DFT (PBEsol) run on BCa3N3 (space group P4/mmm), -3.6% equibiaxial strain in (001), other strain components zero finished: strain-induced change in total energy = 28.24 meV/atom, average in-plane normal stress (+ tensile, − compressive) = -9.640 GPa
GFN1-xTB (tight binding) run on B2NP (space group Amm2), uniaxial ε_[100] = -4.5%, ε⊥ = 0 finished: strain-induced change in total energy = 35.00 meV/atom, axial stress under uniaxial loading (tensile positive) = -24.63 GPa